First-principles data

According to r²SCAN+rVV10, a shorted capacitor of monoclinic (P21/c) HfO2 (001) between Ti-ended TiN(111) electrodes (8 cation planes thick, clamped to the polar phase's lattice, twofold axis a along the polar phase's long axis, rock-salt TiN strained to fit the film, abrupt single-domain model, at the wider of its two interfaces) (remark: not checked against measurements; the film reconstructed here) has a number of contacts from film O to electrode Ti, normalized by interface area of 22.9 per nm², a shortest contact distance between film O and electrode Ti atoms of 2.01 angstrom, an average O–Ti contact length (O in the film, Ti in the electrode) of 2.16 angstrom, a number of contacts from film Hf to electrode Ti, normalized by interface area of 25.5 per nm², a shortest contact distance between film Hf and electrode Ti atoms of 2.86 angstrom and an average Hf–Ti contact length (Hf in the film, Ti in the electrode) of 3.31 angstrom.